Simulation summary

r2SCAN+rVV10 gives monoclinic (P21/c) Hf0.5Zr0.5O2 with La on 6.25% and Y on 6.25% of cation sites and compensating vacancies on 3.12% of O sites (stress-free, one quasi-random Hf14Zr14La2Y2O62 cell) an average Born effective charge of La of 4.26 e, an average Born effective charge of Hf of 5.15 e, an average Born effective charge of Zr of 5.19 e, an average Born effective charge of Y of 4.00 e and an average Born effective charge of O of -2.60 e.